Computed values

1. Sc9Te2 [Cmc21]: r²SCAN G-modulus 37.9 GPa, modulus of elasticity 95.2 GPa, Poisson's ratio (μ) 0.25, calculated density 4.15 g/cm³, bulk modulus (K) 64.5 GPa, universal anisotropy factor A_U 0.54
2. Au3MgSc2 [P-3m1]: r²SCAN density of states at the Fermi energy including spin-orbit interaction 0.48 per eV per atom
3. Ag3F7Pb [Cm]: r²SCAN per-atom electron population of the occupied Ag(4d) states 9.9, occupied Ag 4d band center relative to the valence band maximum -0.92 eV, per-atom electron population of the occupied Pb(6s) states 0.8, occupied Pb 6s band center relative to the valence band maximum -8.29 eV, per-atom electron population of the occupied Pb(6p) states 0.7, occupied Pb 6p band center relative to the valence band maximum -5.21 eV
4. Au6MgZn6 [P6/mmm]: r²SCAN unscreened plasma energy of the conduction electrons 6.13 eV, smallest eigenvalue of the unscreened plasma frequency tensor 5.76 eV, LSPR quality factor −ε′/ε″ (λ = 633 nm) 0.99, solar absorptance of an opaque sample 23 %, daylight transmittance of a 10 nm film 20 %, bandwidth of hyperbolic dispersion 0.00 eV
5. Ba24Sr5 [Cm]: r²SCAN electronic density of states at the Fermi level N(E_F) 0.84 per eV per atom
6. PbPaF7 [P21/m]: r²SCAN average volume of lead atoms by Bader partitioning 20.6 Å³, average volume of protactinium atoms by Bader partitioning 15.1 Å³, average volume of fluorine atoms by Bader partitioning 14.2 Å³
7. C4H16N2O10 [P-1]: r²SCAN+SOC r2SCAN E_g w/ SOC 4.68 eV
8. GaO4V2 [I41/amd]: r²SCAN+U per-atom electron population of the occupied Ga(4s) states 0.5, centroid of the occupied Ga 4s PDOS (E_F = 0) -8.63 eV, per-atom electron population of the occupied Ga(4p) states 0.7, centroid of the occupied Ga 4p PDOS (E_F = 0) -6.76 eV, per-atom electron population of the occupied V(3d) states 3.3, centroid of the occupied V 3d PDOS (E_F = 0) -2.39 eV
9. C4H16Br6N2Sn [Pnnm]: r²SCAN+rVV10 N-site V_zz -1.35 ×10²¹ V/m², nitrogen electric field gradient (EFG) asymmetry parameter 0.99, modulus of the nitrogen nuclear quadrupole coupling e²Qq/h 0.669 MHz, N NQR frequency ν_NQR (highest line) 0.668 MHz, Sn-site V_zz -0.24 ×10²¹ V/m², tin electric field gradient (EFG) asymmetry parameter 0.35
10. Hf2NbSe6 [C2/m]: r²SCAN+rVV10 bulk resistivity times mean free path along the axis where the product is largest 262 ×10⁻¹⁶ Ω m²
11. Au11LaZn [C2/m]: r²SCAN interband imaginary permittivity ε″ at 0.5 eV 106, interband imaginary permittivity ε″ at 0.75 eV 61, interband imaginary permittivity ε″ at 1 eV 49, interband imaginary permittivity ε″ at 1.25 eV 34, interband imaginary permittivity ε″ at 1.5 eV 23, interband imaginary permittivity ε″ at 2 eV 15
12. CaLaY [I4mm]: r²SCAN shortest La–Y distance 3.62 angstrom, NN Ca–Ca separation 3.75 angstrom